## RbMnSbTe3 (space group No. 11)
r2SCAN+rVV10 shifted to the HSE06 gap results
refractive index at 589 nm (at 21° from c): 3.28
refractive index at 589 nm (at 38° from a): 4.33
refractive index at 589 nm (along b): 4.98

## NiI2F2 (space group No. 65)
r2SCAN+U+rVV10 results
nearest neighbours (Ni–F): 1.81 Å
nearest neighbours (Ni–I): 2.78 Å

## Sr2Ti2As2OF2 (space group No. 139)
r2SCAN shifted to the HSE06 gap results
refractive index at long wavelengths: 4.24
electronic permittivity: 17.9
refractive index at 589 nm: 2.75
birefringence at long wavelengths: 2.255
birefringence at 589 nm: 0.086
onset of direct absorption at 1 per μm: 0.69 eV

## Ni4Pt5Ag (space group P4/mmm)
r²SCAN results
net magnetic moment: 0.54 μB per atom

## U4Al7Si5 (space group No. 139)
r²SCAN results
interband ε2 (0.5 eV): 109
interband ε2 (0.75 eV): 65
interband ε2 (1 eV): 47
interband ε2 (1.25 eV): 36
interband ε2 (1.5 eV): 31
interband ε2 (2 eV): 22

## Ba2GdCl7 (space group No. 14)
r2SCAN+rVV10 results
elastic constant (C11): 44.6 GPa
elastic constant (C12): 26.3 GPa
elastic constant (C13): 22.9 GPa
elastic constant (C22): 63.3 GPa
elastic constant (C23): 32.3 GPa
elastic constant (C33): 62.1 GPa

## TlMnICl2 (space group No. 11)
r2SCAN+U+rVV10 results
nearest neighbours (Mn–Cl): 2.33 Å
nearest neighbours (Mn–I): 2.73 Å
nearest neighbours (Tl–Cl): 3.15 Å

## NbMnP (space group No. 189)
r²SCAN results
nearest neighbours (Mn–P): 2.36 Å
nearest neighbours (Nb–P): 2.60 Å